Calculated properties

Crystal & Symmetry & System & Theory & Remark & Result & expt. \\
\hline
reaction Ta((CH3)3CN)(N(CH3)2)N* → Ta((CH3)3CN)N* + N(CH3)2* on N-terminated ε-TaN(10-11) & - & - & RPBE//rev-vdW-DF2 & this method puts whole depositions too far uphill & reaction energy for separately adsorbed reactants and products 0.00 eV & - \\
fluorinated monoclinic HfO2(-111), with 18.3 F per nm² & - & reaction Hf(SCH3)2* + 2 F* → Hf vacancy + HfF2(SCH3)2(g) at a top Hf atom (originally bonded to 6 F; already out on the surface, 6.3 Å from its lattice site), in a rebuilt form of the surface, 1.31 nm² cell & HSE06-D3(BJ)//r2SCAN+rVV10 & not checked against measurements; includes a rearrangement of the surface; the surface has many rebuilt forms, and lower ones may exist; the surface is metastable, as it has a lower form & energy change on desorption of the etch product 3.66 eV & - \\
alpha-alumina & - & nearest-neighbor N$_{\mathrm{O}}$–Zr$_{\mathrm{Al}}$ pair, charge -1, spin 1/2, about C1 symmetry, nucleus: Al with 6 O at 1.81 to 1.99 Å, 3.58 Å from the atom with the most spin & PBEsol on HSE06 geometries & - & ²⁷Al nuclear quadrupole coupling constant (NQCC) -4.25 MHz; spin density integrated over the atom's Voronoi cell 0.004 electrons & - \\
Ge(100)-(2×1), with one Cl on each dimer atom & - & one impact of a neutral 25 eV Ar atom, incident along the normal, aimed at a point 0.1 Å from the highest atom, which is Cl, on a line that passes 0.10 Å from Cl 2.0 Å above the top and 0.69 Å from Ge at the top, slab at 0 K, at the moment of the greatest force on the projectile & DFT (r2SCAN) & not checked against measurements; one trajectory, not a mean & potential energy referenced to the undisturbed surface and a distant projectile 14.15 eV & - \\
dinickel silicide & #62 & Co$_{\mathrm{i}}$ center & DFT (r2SCAN) & not checked against measurements; it pushes an atom of Ni off its site & solution energy of Co relative to bulk Co 3.53 eV & - \\
aqueous cleavage of the Si-H bond of SiH2(CH3)-H (a cluster model of hydrogen-rich SiC or SiCO) by F⁻ & - & 3 further explicit waters, etchant at 1 mol/L, associative path & r2SCAN-D4/SMD//B3LYP-D4 & this method missed its lab check & largest free energy barrier at 25 °C measured from the reactants or any preceding minimum 90.6 kJ/mol; per-bond log10 TST rate (rate in s⁻¹) for 1 M etchant at T = 25 °C -3.1 & - \\
protonolysis reaction Al(CH$_{3}$)(NH$_{2}$)Cl(g) + NH$_{3}$(g) → Al(NH$_{2}$)$_{2}$Cl(g) + CH$_{4}$(g) & - & - & ωB97X-D3(BJ) & - & ΔS‡(298 K, 1 bar) relative to separated reactants on the singlet surface -145.4 J/(mol K); ZPE(TS) − ΣZPE(isolated reactants) for the singlet path -4.0 kJ/mol & - \\
reaction Co(iPr-dad)* → Co(CH3CH(CH3)NCHCNCH(CH3)CH3)* + H* on Co/Si-terminated CoSi2(110) & - & iPr-dad: 1,4-diisopropyl-1,4-diazabutadiene & optB88-vdW//rev-vdW-DF2 & this method puts whole depositions too far uphill & reaction energy for separately adsorbed reactants and products 0.28 eV & - \\
β-Si$_{3}$N$_{4}$ (0001) with 6.0 NH$_{2}$ and 6.0 NH per square nanometre, in which 6.0 NH$_{2}$ per square nanometre have been exchanged for Cl & - & one impact of a neutral 25 eV Ar atom, incident along the normal, aimed at a point 0.1 Å from the highest Si atom, on a line that passes 1.00 Å from Cl 1.7 Å above the top and 0.10 Å from Si 0.1 Å below the top, slab at 0 K, depths below the host's highest atom, negative above it & r2SCAN molecular dynamics & one trajectory, not a mean & increase in potential energy at t = 255 fs 7.53 eV; increase in potential energy at t = 416.4 fs 4.53 eV & - \\
an NbOI2-type monolayer of NbOCl2 & - & at -1% biaxial strain, relaxed from a polar start & DFT (r2SCAN) & not checked against measurements & 2D stress along the metal-oxygen chain axis, positive if tensile -1.26 N/m; 2D stress σ along the halide-bridged axis, positive for tension -0.81 N/m & - \\
cubic Y2O3 & Ia-3 & N on O's site next to a vacancy of Y, charge +1, C1 symmetry, local vibrational mode: the 2nd highest of 3 found about its light atoms, an asymmetric O-N-O stretch & PBEsol at r2SCAN's lattice & its lab check passed, but had no case like this; the defect has a further local mode, which wasn't calculated & wave number within the harmonic approximation 876 cm^-1 & - \\
amorphous InGaZnO4 of low density (5.53 g/cm³) & - & O atom (bonded to 2 In, 1 Ga and 1 Zn; 3.95 Å from the defect) at an O vacancy with one H 2.5 Å away (charge -1; as H on metal; the missing O was bonded to 4 In; the metals nearest to the vacant site are In at 1.9 Å, In at 2.0 Å, In at 2.5 Å, In at 2.7 Å and Ga at 3.6 Å) & HSE06 on r2SCAN geometries & such values missed their lab check; a learned potential made the glass; metals trap two of the electrons, and in HSE06 such forms are almost never as stable as charge +1; includes a lasting rearrangement of the glass; the sign means little, as η is near 1 & ¹⁷O quadrupolar coupling constant C_Q 2.69 MHz & - \\
a-In-Ga-O (cation ratio In:Ga = 1:2) & - & O atom (bonded to 1 In and 1 Ga; 2.88 Å from the defect) at interstitial H (charge -1; as H on metal; nearest metals Ga at 1.6 Å, In at 1.9 Å, Ga at 2.9 Å, Ga at 3.3 Å and In at 3.6 Å) & LAK on r2SCAN geometries & such values missed their lab check; a learned potential made the glass; usually not the lowest form at this charge & ¹⁷O quadrupolar coupling constant C_Q -5.37 MHz & - \\
dimerized silicon (100)-(2×1) whose dimers each carry one hydrogen atom and one OH group, the latter always on the same side of the row & - & reaction O-H* + O-Ti(NMe2)3* → (O)2Ti(NMe2)2* + HNMe2 (later ligand exchange; following O-H* + Ti(NMe2)4 → O-Ti(NMe2)3* + HNMe2; the grafted Ti is bonded to one O of the surface), 1.18 nm² cell & r2SCAN+rVV10 & its k-points omit Γ, so the gap may be too wide; may be largely strain & post-reaction HOMO level of the slab relative to E$_{vac}$ (any gaseous by-product removed) -4.47 eV; vacuum-referenced LUMO level of the slab after the step and desorption of any gaseous product -2.93 eV & - \\
α-quartz silica & #154 & nearest-neighbor C$_{\mathrm{Si}}$–H$_{\mathrm{i}}$ pair, net spin 0 μB at charge +1 and 1 μB at charge 0, in a metastable form at charge +1 & DD-r2SCAN & it has rearranged away from the named sites; one charge is never the lowest (negative U); such values missed their lab check & lattice relaxation energy in charge state +1, starting from the relaxed structure of charge state 0 2.95 eV; lattice relaxation energy in charge state 0, starting from the relaxed structure of charge state +1 2.23 eV & - \\
Co & Fm-3m & (132) surface, unreconstructed, vicinal to (111) & RPBE on rescaled PBEsol geometries & not checked against measurements & vacuum work function 4.2 eV & Co (fcc, Fm-3m): work function 5 eV \\
amorphous In-Ga-Zn-O (In:Ga:Zn = 1:2:1) & - & H atom (of a hydroxyl; nearest O at 0.972 and 2.23 Å; its O has Ga at 1.88 Å (which has 4 O), Ga at 2.04 Å (3 O)) at interstitial H (charge -1; as a hydroxyl; nearest metals Ga at 2.4 Å, Ga at 2.5 Å, In at 3.1 Å, Ga at 3.3 Å and Ga at 3.3 Å) & DFT (r2SCAN) & such values missed their lab check, which had only other elements; a learned potential made the glass; metals trap two of the electrons, and in HSE06 such forms are almost never as stable as charge +1; includes a lasting rearrangement of the glass & ²H NMR quadrupolar coupling parameter C_Q 0.281 MHz; electric-field-gradient (EFG) asymmetry η 0.04 & - \\
reaction SiHCl$_{3}$* → SiHCl$_{2}$* + Cl* on Ni/Si-terminated NiSi(111) precovered with 6.9 Cl per nm² & - & 1.16 nm² cell & harmonic transition-state theory on rev-vdW-DF2 & this method missed its lab check on clean surfaces' barriers; the layer rearranges into a higher form than its reference, and a lower one may exist & log10(k$_{f}$/s⁻¹) at 200 °C -9.3; log10(k$_{f}$/s⁻¹) at 300 °C -5.7; log10(k$_{f}$/s⁻¹) at 400 °C -3.1; base-10 logarithm of the per-site reverse rate constant in s⁻¹ at 300 °C and unit coverages -1.9; log10(s$_{r}$) at 300 °C, with s$_{r}$ the reactive sticking coefficient without blocking by the layer -18.7 & - \\
ZnO (P63mc) with As on 6.25% of the Zn sites (2.6×10²¹ cm⁻³) & - & periodic array of neutral dopants, at the undoped r2SCAN lattice, site symmetry m, no spin-orbit coupling & DFT (r2SCAN) & not checked against measurements; the Fermi level is uncertain & E$_{F}$ − E$_{C}$ 1.230 eV & - \\
anatase titanium dioxide & #141 & Ni$_{\mathrm{Ti}}$ center, charge +2, spin 1, about C2 symmetry, nucleus: O with 1 Ni at 1.84 Å and 2 Ti at 1.98 to 1.99 Å, 2.59 Å from the atom with the most spin, mean of 2 alike & hybrid DFT (HSE06) & a lower, rearranged state exists & a$_{iso}$(¹⁷O) -0.60 MHz; uniaxial hyperfine constant b of the oxygen-17 nucleus (A∥ = a + 2b) -3.18 MHz; ¹⁷O quadrupole coupling constant -7.96 MHz; EFG asymmetry (V$_{xx}$ − V$_{yy}$)/V$_{zz}$ 0.17; spin density integrated over the atom's Voronoi cell 0.007 electrons; atomic p spin population ρ$_{p}$ (PAW sphere) 0.008 electrons & - \\
gaseous PtBr(CO)2 & - & name: bromodicarbonylplatinum & G0W0@ωB97X-D3(BJ)//ωB97X-D3(BJ) & not checked against measurements & binding energy of occupied level 1, counted from the highest, with levels of like energy grouped 8.5 eV; binding energy of occupied level 2, counted from the highest, with levels of like energy grouped 9.6 eV; binding energy of occupied level 3, counted from the highest, with levels of like energy grouped 10.1 eV; binding energy of occupied level 4, counted from the highest, with levels of like energy grouped 10.4 eV; binding energy of occupied level 5, counted from the highest, with levels of like energy grouped 10.6 eV; binding energy of occupied level 6, counted from the highest, with levels of like energy grouped 10.9 eV & - \\
fluorinated β-Ga2O3(010), with 11.6 F per nm² & - & ligand transfer F* + SiF3Cl → Cl* + SiF4, which hands Cl to a top Ga atom (originally bonded to 3 F and 2 O), 1.37 nm² cell & transition-state theory on ωB97M-V//r2SCAN+rVV10 & r2SCAN+rVV10 missed its lab check on barriers; the barrier may be largely the molecule's release from another site; the surface is metastable, as it has a lower form & lg(r/s⁻¹) per free surface site at 150 °C, starting from the gas at a pressure of 1 Torr 3.7; lg(r/s⁻¹) per free surface site at 250 °C, starting from the gas at a pressure of 1 Torr 3.0; lg(r/s⁻¹) per free surface site at 350 °C, starting from the gas at a pressure of 1 Torr 2.5; common logarithm of the elementary-step rate constant in s⁻¹ at 150 °C, referenced to the adsorbed state 7.0; common logarithm of the elementary-step rate constant in s⁻¹ at 250 °C, referenced to the adsorbed state 8.1; common logarithm of the elementary-step rate constant in s⁻¹ at 350 °C, referenced to the adsorbed state 8.8 & - \\
H$_{3}$PO$_{4}$-assisted hydrolysis of the Si–N bond of SiF$_{2}$-NH in the SiF$_{2}$NH(SiH$_{2}$NH) ring (a silicon nitride cluster model) in aqueous solution & - & 3 further explicit waters, etchant at 1 mol/L, associative path & ωB97M-V/SMD//B3LYP-D4 & this method missed its lab check; in ωB97M-V/SMD it lies below a neighboring minimum, so is no barrier from that side & fourth transition-state free energy with respect to infinitely separated reactants (hydrogen transfer, 25 °C) -33.3 kJ/mol & - \\
BN & F-43m & C on N's site next to S on N's site, charge +1, spin 1/2, about Cs symmetry, nucleus: N with 4 B at 1.53 to 1.59 Å, 2.57 Å from the atom with the most spin, mean of 2 alike & DD-PBE0 on HSE06 geometries & the sign means little, as η is near 1 & ¹⁴N quadrupole coupling constant e²qQ/h 0.48 MHz & - \\
wurtzite GaN & P63mc & Mg on Ga's site next to a vacancy of Ga, net spin 2 μB at charge +2 and 1 μB at charge +1 & hybrid DFT (HSE06) & the same atoms are lower as another defect; such values missed their lab check & effective phonon energy at charge +2, +2/+1 configuration coordinate 34 meV; lattice relaxation energy in charge state +1, starting from the relaxed structure of charge state +2 0.62 eV; Huang–Rhys factor in charge state +1, starting from the geometry of charge state +2 16; effective phonon energy at charge +1, +2/+1 configuration coordinate 33 meV & - \\
amorphous Ga-Zn oxide (Ga:Zn = 1:1) & - & Ga atom (bonded to 4 O at 1.84 to 1.90 Å), defect-free, quenched sample 6 & HSE06 on r2SCAN geometries & such values missed their lab check; a learned potential made the glass & ⁷¹Ga quadrupole coupling C_Q (eQV_zz/h) -15.4 MHz & - \\
AbC AbC-stacked HfSSe/ZrS$_{2}$ heterobilayer with HfSSe on top, ordered S-Hf-Se from the bottom & - & sites lettered from the bottom, anions in capitals, strained to a common lattice & optB86b-vdW & not checked against measurements & valence-band maximum (VBM) vs. vacuum above the slab -5.853 eV; E$_{CBM}$ w.r.t. the vacuum above the top surface -5.423 eV & - \\
C & Fd-3m & Al on C's site next to interstitial C, charge 0, spin 1/2, about C1 symmetry, nucleus: C with 4 C at 1.48 to 1.60 Å, 2.16 Å from the atom with the most spin & r2SCAN on HSE06 geometries & - & spin density integrated over the atom's Voronoi cell 0.043 electrons & - \\
rock salt ZnO with Na on 4.17% of the cation sites and compensating vacancies on 2.08% of the O sites & - & stress-free, one quasi-random Zn46Na2O47 cell & HSE06 on r2SCAN+rVV10 geometries & the same calculation in r2SCAN+rVV10 missed its lab check & relative energy (wurtzite phase = 0) 221.7 meV per formula unit & - \\
TiAl3 & I4/mmm & Cd on Al's site, the lowest of the inequivalent sites, rich limits set by the pure elements or spontaneous vacancies, ignoring other compounds & DFT (r2SCAN) & not checked against measurements & dissolution energy of Cd from bulk Cd (Ti-rich) 0.61 eV; dissolution energy of Cd from bulk Cd (Al-rich) 1.19 eV & - \\
third intermediate in the aqueous cleavage of the Si-Si bond of SiH2(NH2)-SiH3 (a cluster model of silicon-rich nitride) by F⁻ & - & 3 further explicit waters, etchant at 1 mol/L, associative path; at this point: adduct & ωB97M-V/SMD//B3LYP-D4 & - & WBI of the Si–Si bond to the leaving group 0.80; q$_{IAO}$(central Si) 1.03 e; IAO partial charge of the leaving silicon atom 0.17 e & - \\
aqueous TaO(OH)$_{2}$-OTaO(OH)$_{2}$ + H$_{3}$PO$_{4}$ reaction (Ta–O cleavage, Ta$_{2}$O$_{5}$ cluster model) & - & 6 further explicit waters, etchant at 1 mol/L, an alternative to the lowest path found, a path on which the metal first binds the new group & r2SCAN-D4/SMD//B3LYP-D4 & this method missed its lab check; the metal has fewer neighbors than in many solids, so may react far more easily than its film; the metal may hold too few waters; ωB97M-V's barriers on metals are below measured ones; forms with a further bridge, which can be much lower, were left out & largest free energy barrier at 25 °C measured from the reactants or any preceding minimum 66.2 kJ/mol & - \\